DFT results

a (10-10)-oriented Ni2AgIn surface in No. 164 (5.8 Å thick film) was studied in HSE06 hybrid DFT (remark: doubtful: it includes the strain energy of another functional's geometry), where its surface energy γ equals 1.22 J/m2.

a (100)-oriented In2GaAs3 surface in No. 36 (8.2 Å thick film) was studied in r2SCAN meta-GGA, where its surface energy γ equals 0.51 J/m2.

Within DFT (PBEsol), the (10-11) surface of AlB2-type CrB2 in P6/mmm (5.8 Å film) is found to have a surface energy γ of 1.71 J/m2.

a (100)-oriented ordered Hg0.2Zn0.8Te surface in No. 44 (4.3 Å thick film) was studied in DFT-LDA (remark: doubtful: it includes the strain energy of another functional's geometry), where its surface energy γ equals 0.41 J/m2.

The (10-10) surface of ZrPtSi in P63mc (14.6 Å film) was studied in HSE06 hybrid DFT (remark: doubtful: it includes the strain energy of another functional's geometry), where its surface energy γ equals 2.31 J/m2.

a (010)-oriented Cs2TeO2F4 surface in No. 12 (9.4 Å thick film) was studied in r2SCAN+D4 (remark: doubtful: it includes the strain energy of another functional's geometry), where its surface energy γ equals 0.30 J/m2.

a (10-10)-oriented FeCo5 surface in No. 189 (3.7 Å thick film) was studied in HSE06 hybrid DFT (remark: doubtful: it includes the strain energy of another functional's geometry), where its surface energy γ equals 1.59 J/m2.

Within r2SCAN+rVV10, the (10-10) surface of TiNi3Zn2 in P-3m1 (10.6 Å film) is found to have a surface energy γ of 2.42 J/m2.

a (100)-oriented TlSe-type In0.5Ga0.5Se surface (4.1 Å thick film) was studied in HSE06 hybrid DFT (remark: doubtful: it includes the strain energy of another functional's geometry), where its surface energy γ equals 0.24 J/m2.

Within DFT (PBEsol), a (001)-oriented Sc4BBi2 surface in No. 139 (7.5 Å thick film) is found to have a surface energy γ of 0.58 J/m2.

Within WC, a (10-10)-oriented Sc3Cu4Si2 surface in No. 189 (5.5 Å thick film) (remark: doubtful: it includes the strain energy of another functional's geometry) is found to have a surface energy γ of 2.18 J/m2.

a (11-20)-oriented Pt2NiAgAl6 surface in No. 156 (6.3 Å thick film) was studied in HSE06 hybrid DFT (remark: doubtful: it includes the strain energy of another functional's geometry), where its surface energy γ equals 1.45 J/m2.

a (010)-oriented AuNi3Sn3 surface in No. 8 (4.0 Å thick film) was studied in r2SCAN+rVV10 (remark: doubtful: it includes the strain energy of another functional's geometry), where its surface energy γ equals 1.37 J/m2.

Within r2SCAN meta-GGA, a (010)-oriented ordered CdSe0.5Te0.5 surface in No. 8 (11.1 Å thick film) is found to have a surface energy γ of 0.26 J/m2.

The (100) surface of CaMnF6 in C2/m (3.9 Å film) was studied in SevenNet-0+D3(BJ) (machine-learned potential), where its surface energy γ equals 0.38 J/m2.

The (100) surface of HfAu5 in C2/m (13.2 Å film) was studied in HSE12s (remark: doubtful: it includes the strain energy of another functional's geometry), where its surface energy γ equals 1.11 J/m2.

Within r2SCAN meta-GGA, a (001)-oriented Ca4IrCu surface in No. 15 (10.6 Å thick film) is found to have a surface energy γ of 0.77 J/m2.

The (10-11) surface of Ni2Se3 in R-3c (10.0 Å film) was studied in PET-OMat-S (machine-learned potential), where its surface energy γ equals 0.53 J/m2.

The (010) surface of In3Ga2P2As3 in Cm (4.1 Å film) was studied in HISS (remark: doubtful: it includes the strain energy of another functional's geometry), where its surface energy γ equals 0.55 J/m2.

Within HSE06 hybrid DFT, the (10-10) facet of kotulskite (PdTe) (14.4 Å thick film) (remark: doubtful: it includes the strain energy of another functional's geometry) is found to have a surface energy γ of 0.40 J/m2.

Within SevenNet-0 (machine-learned potential), a (110)-oriented La5Au surface in No. 123 (5.3 Å thick film) is found to have a surface energy γ of 0.38 J/m2.

Within DFT-LDA, a (010)-oriented ordered Bi2S2.5Se0.5 surface in No. 12 (8.1 Å thick film) (remark: doubtful: it includes the strain energy of another functional's geometry) is found to have a surface energy γ of 0.39 J/m2.

Within PET-OMat-S (machine-learned potential), a (11-20)-oriented BaNiO3 surface in No. 186 (11.2 Å thick film) is found to have a surface energy γ of 0.86 J/m2.

Within vdW-DF2, a (11-20)-oriented MgY2CoO6 surface in No. 148 (10.8 Å thick film) (remark: doubtful: it includes the strain energy of another functional's geometry) is found to have a surface energy γ of 1.16 J/m2.